DFT results

crystal & system & theory & remark & result \\
\hline
Si-N-H-O glass (16 at.% N, 15 at.% H and 5 at.% O, balance Si, 2.135 g/cm3) & - & r2SCAN with HSE06's shift & a learned potential made the glass; this method failed a lab check: refractive index & index of refraction at 633 nm 3.238 \\
Nb2O5 glass & nickel interstitial & HSE06 & this method missed its lab check; a learned potential made the glass; often inside a band & σ[ε_vert(+2→+3) − E_VBM] over sites 0.11 eV \\
S-As-In glass (23 at.% As and 7 at.% In, balance S) & - & r2SCAN+rVV10 & a learned potential made the glass & harmonic c_V at 500 K 0.502 J/g·K; harmonic c_V at 600 K 0.508 J/g·K \\
HfZrYON glass (14.6 at.% Hf, 14.6 at.% Zr, 7.3 at.% Y, 51.4 at.% O and 12.1 at.% N) & - & r2SCAN & a learned potential made the glass & static k value 23.621 \\